4H-silicon carbide, vacant C lattice site, 4H polytype, hexagonal (h) C site, charge +2 | PBEsol (remark: from a small supercell, whose images affect the defect strongly; a lower structure may have been missed; this charge state may not be the stable one) | distance of the 3 nearest-neighbour Si atoms from the vacant lattice site: 1.99 angstrom | vacancy–Si distance (4th nearest Si atom): 2.03 angstrom